RPBE//rev-vdW-DF2 run on the reaction SiH3OC(CH3)(CHC(CH3)(O))* → acac* + SiH3* on Mo(111), acac: acetylacetonate (remark: it probably has a faster way to split; only an estimate, as no saddle converged; the top lies below the separated reactants or products) finished: transition-state level on the energy profile, with the gas-phase reactant as zero = -1.78 eV
DD-PBE0 on r2SCAN geometries run on an extra Co atom in amorphous Al2O3, mean over cells' lowest sites (remark: not checked against measurements; a learned potential made the glass; an electronic state is unsure) finished: triple donor level (3+/2+) above Ev = 1.12 eV
HSE06 + transition-state theory with a kT/h prefactor run on O-vacancy defect near the SiO2/Si(001) interface, structure 2, 5.0 Å into the amorphous SiO2 from interface 1, total charge 0, reaction: Si-Si + H2O → Si-OH + H-Si (remark: one path at one site in one model; may include a change elsewhere in the stack; not checked against measurements) finished: base-10 logarithm of the zero-point-corrected forward rate in s⁻¹ at 125 °C = -3.1, base-10 logarithm of the zero-point-corrected forward rate in s⁻¹ at 400 °C = 3.7, base-10 logarithm of the reverse rate constant (s⁻¹) including zero-point energy at 125 °C = -25.2, base-10 logarithm of the reverse rate constant (s⁻¹) including zero-point energy at 400 °C = -9.4
LAK on r2SCAN geometries run on non-crystalline In–Ga–Zn oxide with [In]:[Ga]:[Zn] = 1:3:6, Zn atom (bonded to 3 O; to 4 O without the defect; 1.81 Å from the defect) at an O vacancy holding one H (charge -1; as H on metal; the missing O was bonded to 1 Ga and 2 Zn; nearest metals Ga at 1.5 Å, Zn at 1.7 Å, Zn at 1.8 Å, Zn at 2.7 Å and Ga at 3.3 Å) (remark: such values missed their lab check; a learned potential made the glass; metals trap two of the electrons, and in HSE06 such forms are almost never as stable as charge +1) finished: ⁶⁷Zn quadrupolar coupling constant C_Q = -33.9 MHz
r2SCAN meta-GGA run on beta-Si3N4, Ir(Si) defect (remark: the spin is unsure) finished: local magnetic moment on the Ir atom in charge state +2, within its PAW sphere = 0.29 μB, local magnetic moment on the Ir atom in charge state 0, within its PAW sphere = 0.56 μB, local magnetic moment on the Ir atom in charge state -3, within its PAW sphere = 0.49 μB, local magnetic moment on the Ir atom in charge state -4, within its PAW sphere = 0.16 μB
r2SCAN meta-GGA run on Σ5 (210)[001] symmetric tilt grain boundary in diamond-cubic C (remark: not checked against measurements) finished: interfacial work of separation = 9.40 J/m²
PW6B95-D3(BJ)//ωB97X-D3(BJ) run on exchange reaction TiF4(g) + Al(C2H5)3(g) → Ti(C2H5)F3(g) + Al(C2H5)2F(g) (remark: not checked against measurements) finished: ΔH_rxn at 298 K = -27.2 kJ mol⁻¹
LAK ΔSCF on r2SCAN geometries run on amorphous indium gallium oxide with an atomic In:Ga ratio of 1:1, Ga atom (with a share of the trapped electrons; neighbours O at 1.84, 1.91 and 1.92 Å; nearest metal In at 2.62 Å; 1.52 Å from the defect) at an O vacancy (charge 0; the missing O was bonded to 2 In and 1 Ga; nearest metals Ga at 1.5 Å, In at 1.7 Å, In at 2.7 Å, Ga at 3.1 Å and Ga at 3.2 Å) (remark: not checked against measurements; a learned potential made the glass) finished: XPS chemical shift ΔEb of the Ga 2p level relative to its mean in the defect-free film = -0.28 eV